When a freestanding ZrO2 membrane with (010) faces and 6 cation layers, derived from the polar oIII polymorph (Pca2_1) (biaxially strained by -1.5%, bare surfaces, polar axis [001]) is calculated with one-shot HSE06 on r2SCAN+rVV10 orbitals and geometries (remark: this method missed its lab check; the k-mesh can miss a band edge), the ionisation energy (from the bulk band edge, mean of both faces) is 8.28 eV. When a freestanding HfO2 membrane with (011) faces and 8 cation layers, derived from the polar oIII polymorph (Pca2_1) (polar axis: c, adsorbates: none, face labels: as-cut polarization) is calculated with r2SCAN+rVV10 (remark: not checked against measurements; the film left that phase as it relaxed, and what it became depends on the search; the k-mesh can miss a band edge), the ionisation energy (polarization's positive face) is 6.15 eV, the ionisation energy (polarization's negative face) is 6.15 eV, the electron affinity (polarization's positive face) is 1.75 eV, the electron affinity (polarization's negative face) is 1.75 eV and the calculated band gap (counting any surface states) is 4.40 eV.